ScInPbCl6 (space group P312) by SevenNet-l3i5 (machine-learned potential) -> bulk modulus 14 GPa